DFT results

HSE06 gives an adatom of F on free-standing monolayer MoS2 (2H) under 2% biaxial tension (remark: such sites, shapes and spins missed their lab check) a F atom height h relative to the outer atomic plane of the sheet at charge 0 of 1.61 Å, a Bader charge of F for the defect in charge state 0 of -0.57 e, a net spin polarization N_↑ − N_↓ in the -1 charge state of 0.0 μ_B, a d(F–S) to the nearest neighbour at q = -1 of 2.46 Å, a F atom height h relative to the outer atomic plane of the sheet at charge -1 of 1.65 Å and a Bader charge of F for the defect in charge state -1 of -0.75 e.